Task: estimate the r²SCAN result for a Zn atom (bonded to 5 O; 3.01 Å from the defect) at interstitial H (charge -1; as H on metal; nearest metals Zn at 1.8 Å, In at 2.0 Å, In at 2.4 Å, Ga at 2.7 Å and Ga at 2.7 Å) in InGaZnO4 (amorphous, quench rate = 3 K/ps) (remark: such values missed their lab check; a learned potential made the glass; usually not the lowest form at this charge).
Answer: C_Q (e²qQ/h) of ⁶⁷Zn -13.6 MHz and ηQ 0.68